First-principles data

| Compound | Case | Theory | Remark | Result |
|---|---|---|---|---|
| a shorted capacitor of wurtzite Al0.67Sc0.33N (0001) between Mo(110) electrodes | 8 cation planes thick, ordered alloy with zigzag chains of the rarer cation, bcc Mo strained to fit the film, abrupt single-domain model, polarized from bottom to top, with one N vacancy in the layer of cation plane 6 from the bottom, one per 83 Å², neutral cell | PBEsol with a finer k-mesh on r2SCAN+rVV10 geometries | not checked against measurements | uncorrected vacancy formation energy referenced to N2 at 0 K 4.17 eV |
| Ru/o-ZrO2/Ru stack in short circuit ((111)-oriented Pca2_1 film, (0001)-oriented metal) | 6 cation planes thick, hcp Ru strained to fit the film, abrupt single-domain model, polarization counted from cubic fluorite, polarized from bottom to top, with one O vacancy just above cation plane 1 from the bottom (by its place in the cubic fluorite), on a site that is fourfold in the bulk, one per 46 Å², neutral cell | LDA on r2SCAN+rVV10 geometries | not checked against measurements; includes a local reversal of the film's polarization | uncorrected vacancy formation energy referenced to O2 at 0 K 4.95 eV |
| wurtzite AlN(0001) thin film sandwiched between IrAl(110) electrodes under short-circuit conditions | 8 cation planes thick, CsCl-type IrAl strained to fit the film, abrupt single-domain model, polarized from bottom to top, with one N vacancy in the outermost layer at the bottom interface, one per 83 Å², neutral cell | r2SCAN+rVV10 | not checked against measurements; the electrode is strained by up to 5.8%; an electrode reconstructed | uncorrected vacancy formation energy referenced to N2 at 0 K 2.39 eV; electrons transferred from defect to bottom-electrode atoms (Bader) 2.01; defect-to-top-electrode electron transfer (Bader, electrode atoms only) -0.06 |
| a shorted capacitor of polar (Pca21) Hf0.5Zr0.5O2 (001) between Mo(110) electrodes | 8 cation planes thick, ordered alloy, bcc Mo strained to fit the film, abrupt single-domain model, polarization counted from cubic fluorite, polarized from bottom to top, with one O vacancy between cation planes 7 and 8 from the bottom, on a site that is threefold in the bulk, one per 79 Å², neutral cell | r2SCAN+rVV10 | not checked against measurements | uncorrected vacancy formation energy referenced to O2 at 0 K 6.23 eV; electrons transferred from defect to bottom-electrode atoms (Bader) 0.02; defect-to-top-electrode electron transfer (Bader, electrode atoms only) -0.01 |
| Ru/o-Hf0.5Zr0.5O2/Ru stack in short circuit ((001)-oriented Pca2_1 film, (0001)-oriented metal) | 8 cation planes thick, ordered alloy, hcp Ru strained to fit the film, abrupt single-domain model, polarization counted from cubic fluorite, polarized from bottom to top, with one O vacancy in the outermost layer at the top interface, one per 79 Å², neutral cell | PBEsol on r2SCAN+rVV10 geometries | not checked against measurements; the electrode is strained by up to 5.9% | uncorrected vacancy formation energy referenced to O2 at 0 K 3.82 eV |
| short-circuited Ir/o-Hf0.5Zr0.5O2/Ir heterostructure (polar Pca2_1 phase, all layers (111)-oriented) | 6 cation planes thick, ordered alloy, fcc Ir strained to fit the film, abrupt single-domain model, polarization counted from cubic fluorite, polarized from bottom to top, with one O vacancy just under cation plane 3 from the bottom (by its place in the cubic fluorite), on a site that is fourfold in the bulk, one per 45 Å², neutral cell | RPBE on r2SCAN+rVV10 geometries | not checked against measurements; includes a local reversal of the film's polarization; includes a change in the film far from the defect | uncorrected vacancy formation energy referenced to O2 at 0 K 4.42 eV |